DFT results

| Crystal | Functional | Separation work [J/m^2] | Minimum distance across the interface d_min [Å] | Interface dipole Δ [eV] |
|---|---|---|---|---|
| hexagonal CuScO2(11-20) on top of cubic SiGe(110) | r2SCAN+rVV10 | 1.32 | 1.68 | -1.34 |